Computed values

We ran LDA on a neutral Sb vacancy (VSb) in ordered Ga<sub>0.5</sub>Al<sub>0.5</sub>P<sub>0.75</sub>Sb<sub>0.25</sub> (P3m1) (32-atom cell) (remark: doubtful) and found that its total spin magnetic moment of the cell is 0.000 μ_B and its maximum local spin moment is 0.000 μ_B. When vanadium-site Co (Co<sub>V</sub>) in V<sub>2</sub>AlF<sub>9</sub> (P-3m1) (1 in 6) is calculated with r2SCAN+rVV10 (remark: doubtful: the moment doesn't fit the electron count, so bands are partly filled on this k-mesh), the total spin magnetic moment of the cell is 12.19 μ_B and the maximum local spin moment is 2.758 μ_B. When S substituting for Br in KSrBrI2 (Cmcm) (25% S) is calculated with r2SCAN+rVV10, the total spin magnetic moment of the cell is 1 μ_B and the maximum local spin moment is 0.781 μ_B. When a neutral H vacancy (VH) in LaOH (R-3m) (24-atom cell) is calculated with PBEsol+D3, the total spin magnetic moment of the cell is 1 μ_B and the maximum local spin moment is 0.227 μ_B. We ran PBEsol+U on Y-site Sr (SrY) in YLuO<sub>3</sub> (R-3) (1 in 6) and found that its total spin magnetic moment of the cell is 0.999 μ_B and its maximum local spin moment is 0.147 μ_B. When Te substituting for Br in Rb2SeBr4 (I4/mmm) (1 in 16) is calculated with r²SCAN, the total spin magnetic moment of the cell is 1 μ_B and the maximum local spin moment is 0.290 μ_B. We ran r2SCAN+rVV10 on Hf-site W (WHf) in t-HfO<sub>2</sub> (12.5% W) and found that its total spin magnetic moment of the cell is 2 μ_B and its maximum local spin moment is 1.095 μ_B. We ran PBEsol on Cd-site Mn (MnCd) in cadmoselite (CdSe) (1 in 18) and found that its total spin magnetic moment of the cell is 5 μ_B and its maximum local spin moment is 4.226 μ_B.